1. Ta₃Ga in Pm3̄n: SCAN calculated band gap 0.0 eV
2. Mg₃BN₃ (magnesium boron nitride) in P4/mmm, -2.4% uniaxial strain along [110]: rSCAN calculated band gap 0.7 eV